| Compound | Space group | System | Functional | Remark | ΔE_f [eV] |
|---|---|---|---|---|---|
| PdY2Ca | P4/mmm, no. 123 | neutral calcium vacancy defect (VCa), relative to the pure elements, supercell of 32 atoms | HSE06 | doubtful: it includes the strain energy of another functional's geometry | 1.11 |
| elpasolite NaCs2SbCl6 | - | neutral interstitial oxygen atom (O_i), relative to the pure elements, supercell of 30 atoms | AM05 | doubtful: it includes the strain energy of another functional's geometry | 0.79 |
| PdSrSb | I41md, no. 109 | neutral antimony vacancy defect (VSb), relative to the pure elements, supercell of 30 atoms | PET-OMat-S (machine-learned potential) | - | 2.32 |
| IrMoSi | Pnma, no. 62 | neutral iridium vacancy defect (VIr), relative to the pure elements, supercell of 24 atoms | LDA | doubtful: it includes the strain energy of another functional's geometry | 2.44 |
| ZnAgAu2Sc2Mg2 | P-4m2, no. 115 | neutral gold antisite on the zinc site (AuZn), relative to the pure elements, supercell of 32 atoms | r2SCAN | - | -0.86 |
| Ga2Al5BAs8 | Fmm2 | neutral Ga vacancy, 32-atom cell, from the pure elements | r2SCAN | doubtful | 3.77 |
| Hf3Se4Te2 | C2/m, no. 12 | neutral hafnium vacancy defect (VHf) (next to 3 Se and 3 Te), relative to the pure elements, supercell of 27 atoms | rVV10 | - | 4.21 |
| MnFeSi2 | P4/mmm | neutral Mn-on-Si antisite, 32-atom cell, from the pure elements | PBEsol | - | 0.37 |
| Y3Ir2Ga9 | C2/m | neutral Ir vacancy, 28-atom cell, from the pure elements | r2SCAN | - | 1.22 |
| TaVO4 | I-4m2, no. 119 | neutral oxygen vacancy defect (Va_O) (next to 1 Ta and 2 V), relative to the pure elements, supercell of 30 atoms | SOGGA | doubtful: it includes the strain energy of another functional's geometry | 5.32 |
| Ga3In4PAs6 | P1, no. 1 | neutral indium vacancy defect (VIn) (site 1 of 4), relative to the pure elements, supercell of 28 atoms | r²SCAN+rVV10 | doubtful: it includes the strain energy of another functional's geometry | 4.12 |
| Sn2CdPb3S6 | P-1, no. 2 | neutral cadmium antisite on the tin site (CdSn), relative to the pure elements, supercell of 36 atoms | PBEsol | - | -0.03 |
| In4Y3 | R-3, no. 148 | neutral indium vacancy defect (VIn) (8-fold site), supercell size: 28 atoms, chemical potential limit: Y-rich | LDA | doubtful: it includes the strain energy of another functional's geometry | 0.81 |
| InScS3 | - | neutral scandium vacancy defect (VSc) in a sheet, relative to the pure elements, supercell of 20 atoms | HSE06 | doubtful: the cell, or its vacuum, may be too small for this result | 7.84 |
| Ni4TiHf2Si4 | Immm, no. 71 | neutral silicon antisite on the nickel site (SiNi), relative to the pure elements, supercell of 33 atoms | PBEsol | - | 1.59 |
| ZnY6GeN8 | P-42m, no. 111 | neutral zinc antisite on the yttrium site (ZnY) (site 3 of 3), relative to the pure elements, supercell of 32 atoms | r²SCAN+D3(BJ)-ATM | - | 5.04 |
| NbW2Mo5 | I4/mmm | neutral W vacancy, 32-atom cell, from the pure elements | HSE06 | doubtful: it includes the strain energy of another functional's geometry | 4.70 |
| Ag3AsSe4 | P-43m, no. 215 | neutral silver antisite on the arsenic site (AgAs), relative to the pure elements, supercell of 32 atoms | SevenNet-0 (machine-learned potential) | - | 1.53 |
| WPtAl | I-4m2 | neutral C interstitial, 24-atom cell, from the pure elements | r2SCAN | - | 1.31 |
| TiKF2Cl2 | P4/mmm, no. 123 | neutral potassium interstitial (K_i), relative to the pure elements, supercell of 24 atoms | SevenNet-0 (machine-learned potential) | - | -1.00 |
| AlZnCuSc | F-43m, no. 216 | neutral scandium antisite on the zinc site (ScZn), relative to the pure elements, supercell of 32 atoms | r2SCAN | - | 1.51 |
| AuRhO2 | P63/mmc | neutral Au interstitial, 32-atom cell, from the pure elements | PBEsol | - | 5.88 |
| BaSrMgPd | R3m | neutral H interstitial, 28-atom cell, from the pure elements | PET-MAD-S 1.6 (machine-learned potential) | - | -0.57 |
| Al3AgMn2 | P4/mmm, no. 123 | neutral aluminum antisite on the manganese site (AlMn), relative to the pure elements, supercell of 24 atoms | r²SCAN+rVV10 | doubtful: it includes the strain energy of another functional's geometry | 0.71 |